DFT results

crystal, symmetry, theory, C44 [GPa], Poisson's ratio ν_H in the Hill approximation, longitudinal wave speed c_L in a polycrystal [km s⁻¹], transverse elastic wave velocity in the polycrystal [km s⁻¹], Debye temperature from elastic wave velocities [K]
Zn₂GaPN₄, I4̄, MACE-MPA-0 (machine-learned potential), 139.6, 0.267, 7.112, 4.009, 598.6
Zn₄GaAlO₇, P6₃/mmc, MACE-MPA-0 (machine-learned potential), 48.33, 0.355, 6.456, 3.064, 455.9
Zr₈C₄S, P4̄m2, SevenNet-l3i5 (machine-learned potential), 56.53, 0.291, 6.709, 3.640, 469.4
HfZrMo₂N₄, R3m, PET-OMat-S (machine-learned potential), 139.1, 0.389, 5.973, 2.549, 385.2